Calculated properties

Within a mean-field microkinetic model on rev-vdW-DF2 (worse than guessing on published processes), thermal atomic layer deposition of Ir on Ir(111) using Ir(CH$_{2}$CHCH$_{2}$)(CO)$_{3}$, O$_{2}$ and NH$_{3}$, pulsed in that order (doses: 10 Pa for 2 s then 100 Pa for 10 s then 100 Pa for 10 s, with 5 s purges) (remark: this model missed its lab check; the model has no sink for the precursor's carbon, so any that stays limits growth; by-products leave only because the model's crowding weakens their binding; unlimited, CVD-like growth from an endless supply of gas, with solid C favoured; the outcome rests on a by-product's vapour pressure, which is very unsure) is found to have a net Ir GPC at 400 °C of 1300 atoms/nm².